DFT results

We ran DFT (r2SCAN) on O at the Σ5 (001) twist GB in fcc Al (best interstitial site found, one segregated atom per 0.80 nm² of boundary plane) (remark: this method missed its lab check) and found that its segregation energy from interstitial solution in bulk aluminum (negative when the solute is bound) is -0.19 eV.